DFT results

L12 Co3Pd was studied in r2SCAN, where its net magnetic moment μ equals 1.5 Bohr magnetons per atom.
Within r2SCAN+U, Ca2NiO6Pt [P21/c] is found to have a net magnetic moment μ of 0.0 Bohr magnetons per atom.
Np2O10Y3 [C2/m] was studied in r2SCAN, where its net magnetic moment μ equals 0.2 Bohr magnetons per atom.
Within r2SCAN, MgMnRh2 [P4/mmm] is found to have a net magnetic moment μ of 0.0 Bohr magnetons per atom.
Within r2SCAN, Ni8SnZn2 [C2/m] is found to have a net magnetic moment μ of 0.2 Bohr magnetons per atom.
Within r2SCAN, Ba3Cu2Fe2O5Se2 [I4/mmm] is found to have a net magnetic moment μ of 0.0 Bohr magnetons per atom.
Within r2SCAN, RuPt2 [Immm] is found to have a net magnetic moment μ of 0.5 Bohr magnetons per atom.
CrMnNbTa [F-43m] was studied in r2SCAN, where its net magnetic moment μ equals 0.2 Bohr magnetons per atom.
Within r2SCAN, Ni5V4 [I4/mmm] is found to have a net magnetic moment μ of 0.0 Bohr magnetons per atom.
Within r2SCAN, Li3S6TiY2 [C2/m] is found to have a net magnetic moment μ of 0.0 Bohr magnetons per atom.
Within r2SCAN+rVV10, Ba2Cu2Ga [R-3m] is found to have a net magnetic moment μ of 0.1 Bohr magnetons per atom.
Within r2SCAN+U, SrCaFeSnO6 [F-43m] is found to have a net magnetic moment μ of 0.4 Bohr magnetons per atom.